When orthorhombic AsGa3PSb (Cmc21) is calculated with r2SCAN+SOC, the hole mass (harmonic mean over directions) is 0.133 m_e.

We ran PBEsol on Hg2Mg7ZnSe2Te8 (Cm) and found that its hole mass (harmonic mean over directions) is 0.200 m_e and its energy of mixing from HgZn4SeTe4 and HgMg4SeTe4 in the R3m structure is 1.224 meV/atom.

When tetragonal indium aluminum nitride (In4AlN5) (I-4m2) is calculated with SCAN, the hole mass (harmonic mean over directions) is 0.148 m_e.

We ran PBEsol on cubic titanium rhodium arsenide (TiRhAs) (F-43m) and found that its hole mass (harmonic mean over directions) is 0.590 m_e, its shear modulus (Hill average) is 59.99 GPa, its Young's modulus (Hill average) is 161.4 GPa, its elastic constant C11 is 229.3 GPa and its elastic constant C12 is 145.3 GPa.

When monoclinic magnesium scandium manganese sulfide (Mg2Sc2MnS6) (C2/m) is calculated with optPBE-vdW (remark: doubtful), the hole mass (harmonic mean over directions) is 1.462 m_e.

We ran HLE16 on monoclinic copper manganese bismuth selenide (CuMnBiSe3) (P21/m) (remark: not the ground state) and found that its hole mass (harmonic mean over directions) is 0.939 m_e and its largest spin moment on one atom is 4.567 μB.

We ran LDA on triclinic AlGaHgSe2Te2 (P1) and found that its hole mass (harmonic mean over directions) is 0.244 m_e and its energy of mixing from HgGa2Te2Se2 and HgAl2Te2Se2 in the P1 structure is 3.943 meV/atom.

We ran r2SCAN on trigonal strontium metaniobate (P-31m) (remark: doubtful) and found that its hole mass (harmonic mean over directions) is 3.642 m_e.

We ran WC on monoclinic carbon dioxide (C2) (remark: doubtful) and found that its hole mass (harmonic mean over directions) is 3.506 m_e.

When tetragonal Al3As3Ga2Sb2 (I-4m2) is calculated with GAM, the hole mass (harmonic mean over directions) is 0.153 m_e.

We ran r2SCAN on trigonal Cd8SSe4Te3 (P3m1) and found that its hole mass (harmonic mean over directions) is 0.270 m_e and its energy of mixing from Cd2SeS and Cd2TeSe in the P3m1 structure is 2.251 meV/atom.

We ran PBEsol on rhombohedral francium silver antimonide (Fr3Ag3Sb2) (R-3m) and found that its hole mass (harmonic mean over directions) is 0.617 m_e, its shear modulus (Hill average) is 6.32 GPa, its Young's modulus (Hill average) is 16.97 GPa, its elastic constant C11 is 27.09 GPa, its elastic constant C12 is 11.57 GPa and its elastic constant C13 is 12.77 GPa.

We ran PBEsol on Cu2AlBSe4 (I-4) and found that its hole mass (harmonic mean over directions) is 0.400 m_e.

We ran r2SCAN on CdMgHg2S3Se (Pm) and found that its hole mass (harmonic mean over directions) is 0.247 m_e and its energy of mixing from CdHg3S3Se and CdMg3S3Se in the Amm2 structure is 7.240 meV/atom.

When monoclinic lutetium digermanate (C2/m) is calculated with PBEsol (remark: doubtful), the hole mass (harmonic mean over directions) is 2.715 m_e.

We ran LAK on trigonal CHf2N4 (P-3m1) and found that its hole mass (harmonic mean over directions) is 1.285 m_e.